DFT results

Calculations on Cs$_{2}$Ca$_{2}$H$_{2}$ClF$_{3}$ (Fmmm, #69) with PET-MAD-S 1.6 (machine-learned potential) (remark: doubtful: the cell and its end members may not have kept one structure) yield an excess enthalpy over a mechanical mixture of P4/mmm CsCaHF$_{2}$ and P4/mmm CsCaHCl$_{2}$ of 34.55 meV per atom. With revTPSS, we obtain for CsCaHClF (Pmmm, #47) (remark: doubtful: the cell and its end members may not have kept one structure) an excess enthalpy over a mechanical mixture of P4/mmm CsCaHF$_{2}$ and P4/mmm CsCaHCl$_{2}$ of 47.02 meV per atom.